A neutral Zr-site vacancy in rhombohedral Y5Zr3N8 in R-3m (32 atoms per supercell, pure elements as reference) was studied in DFT-PBEsol, where its formation enthalpy equals 6.09 eV.
Within DFT-r2SCAN, a neutral Ba-site vacancy in double perovskite Ba2LiOsO6 (40 atoms per supercell, pure elements as reference) (remark: doubtful: two programs disagree under PBEsol) is found to have a formation enthalpy of 7.15 eV.
Neutral interstitial Ar in trigonal BaOsFeO6 in P312 (27 atoms per supercell, pure elements as reference) was studied in DFT-PBEsol (remark: doubtful), where its formation enthalpy equals 2.69 eV.
A neutral F interstitial in Cs2As3 in Fmmm (30-atom cell, Cs-rich) was studied in DFT-PBEsol, where its formation enthalpy equals -3.25 eV.
Within SevenNet-l3i5 (machine-learned potential), a neutral Pt vacancy (site 2 of 5) in TaVPt14 in P4/mmm (32-atom cell, from the pure elements) is found to have a formation enthalpy of 0.59 eV.
Within PET-OMat-S (machine-learned potential), a neutral Cr-on-Fe antisite in CrFe4Rh in F-43m (24-atom cell, from the pure elements) is found to have a formation enthalpy of 0.22 eV.
A neutral N interstitial in Ba5TaN4F2 in Amm2 (36-atom cell, from the pure elements) was studied in r2SCAN+SOC (remark: doubtful: it includes the strain energy of another functional's geometry), where its formation enthalpy equals -2.90 eV.
A neutral Co-site vacancy (site 3 of 13) in monoclinic Co13Pd in Cm (42-atom cell, Pd-rich growth conditions) was studied in DFT-r2SCAN, where its formation enthalpy equals 1.85 eV.
Within DFT-r2SCAN, a neutral Cu-site vacancy in tetragonal IrCu2Al9 in P4/mmm (48 atoms per supercell, pure elements as reference) is found to have a formation enthalpy of 0.76 eV.
A neutral S-site vacancy in tetragonal Sc8InS4 in I4/m (26 atoms per supercell, pure elements as reference) was studied in MACE-MPA-0 (machine-learned potential), where its formation enthalpy equals 3.94 eV.
Within DFT (LDA), a neutral Nb-site vacancy in tetragonal NbSiSe in P4/nmm (48 atoms per supercell, pure elements as reference) (remark: doubtful: it includes the strain energy of another functional's geometry) is found to have a formation enthalpy of 2.59 eV.
A neutral Pd-site vacancy in tetragonal ZrPd2Ag in P4/mmm (32 atoms per supercell, pure elements as reference) was studied in PET-MAD-S 1.6 (machine-learned potential), where its formation enthalpy equals 2.14 eV.
Within DFT-PBEsol, a neutral In vacancy (site 1 of 4) in In2AlP2As in P3m1 (48-atom cell, from the pure elements) (remark: doubtful) is found to have a formation enthalpy of 2.85 eV.
A neutral Bi-site vacancy (12-fold site) in monoclinic YAuBi2 in C2/m (32 atoms per supercell, pure elements as reference) was studied in r2SCAN+SOC (remark: doubtful: it includes the strain energy of another functional's geometry), where its formation enthalpy equals 0.29 eV.
Within DFT-PBEsol, a neutral O vacancy (site 2 of 4) in VHf2NbO8 in Cmm2 (24-atom cell, from the pure elements) is found to have a formation enthalpy of 6.01 eV.
A neutral S vacancy (next to 1 Bi and 2 Sb) in a sheet of Bi2Sb2S3Te3 (20-atom cell, from the pure elements) was studied in optB88-vdW (remark: doubtful: it includes the strain energy of another functional's geometry), where its formation enthalpy equals 1.48 eV.
A neutral Ga-site vacancy (site 2 of 3) in tetragonal Ba2PtZn3Ga4 in P-4m2 (30 atoms per supercell, pure elements as reference) was studied in DFT-r2SCAN, where its formation enthalpy equals 0.92 eV.
A neutral Rh-site vacancy (site 1 of 2) in tetragonal Ti2MnFeRh2Al2 in P-4m2 (32 atoms per supercell, pure elements as reference) was studied in r2SCAN+rVV10 (remark: doubtful), where its formation enthalpy equals 3.42 eV.
A neutral Al-on-B antisite defect in rhombohedral Ga2Al3BN6 in R3 (48 atoms per supercell, pure elements as reference) was studied in DFT-PBEsol, where its formation enthalpy equals -1.32 eV.
Neutral interstitial Xe in orthorhombic Hf5IrGa2 in Fmmm (32 atoms per supercell, pure elements as reference) was studied in MS-B86bl (remark: doubtful: it includes the strain energy of another functional's geometry), where its formation enthalpy equals 7.94 eV.
Within SevenNet-0 (machine-learned potential), a neutral Li-on-Sc antisite in LiScTi2O6 in R3 (40-atom cell, from the pure elements) is found to have a formation enthalpy of 7.00 eV.
Within PET-OMAD-S (machine-learned potential), a neutral Ru-on-Ga antisite defect (5-fold site) in tetragonal LaRuNiGa2 in P4/nmm (30 atoms per supercell, pure elements as reference) is found to have a formation enthalpy of 1.31 eV.
Within DFT-PBEsol, a neutral Se vacancy in KBiSSe in R3m (28-atom cell, from the pure elements) is found to have a formation enthalpy of 2.10 eV.
A neutral Li-site vacancy (site 2 of 2) in rhombohedral NaLi2BiBr6 in R3 (40 atoms per supercell, pure elements as reference) was studied in vdW-DF3-opt1 (remark: doubtful: it includes the strain energy of another functional's geometry), where its formation enthalpy equals 4.02 eV.
A neutral Zr-site vacancy (12-fold site) in tetragonal Zr4MoIn3 in P4/mmm (32 atoms per supercell, pure elements as reference) was studied in OFR2 (remark: doubtful: it includes the strain energy of another functional's geometry), where its formation enthalpy equals 1.09 eV.
Within DFT-r2SCAN, neutral interstitial H in cubic CsMnCl3 (30 atoms per supercell, pure elements as reference) is found to have a formation enthalpy of 2.06 eV.
A neutral Ti-on-W antisite in TiWB2 in Pmc21 (32-atom cell, from the pure elements) was studied in mBEEF (remark: doubtful: it includes the strain energy of another functional's geometry), where its formation enthalpy equals -0.78 eV.
Within DFT-HSE06, a neutral Te-site vacancy (next to 1 In, 2 La and 3 Sr) in monoclinic Sr2LaInTe4 in P2/m (32 atoms per supercell, pure elements as reference) (remark: doubtful: it includes the strain energy of another functional's geometry) is found to have a formation enthalpy of 4.27 eV.
A neutral Te interstitial in rhombohedral Cd4HgZnTe6 in R3 (24 atoms per supercell, pure elements as reference) was studied in r2SCAN-L (remark: doubtful: it includes the strain energy of another functional's geometry), where its formation enthalpy equals 1.64 eV.
Within DFT-r2SCAN, a neutral Al-on-Pd antisite defect in tetragonal PdCuZnAl in P4mm (32 atoms per supercell, pure elements as reference) (remark: doubtful) is found to have a formation enthalpy of 1.54 eV.
A neutral Sn-site vacancy in tetragonal InGa2Sn in P4/nmm (32 atoms per supercell, pure elements as reference) was studied in DFT-HSE06 (remark: doubtful: it includes the strain energy of another functional's geometry), where its formation enthalpy equals -0.06 eV.
A neutral Mg-site vacancy in orthorhombic MgRh2Si in Cmcm (24 atoms per supercell, pure elements as reference) was studied in PET-OMAD-S (machine-learned potential), where its formation enthalpy equals 2.60 eV.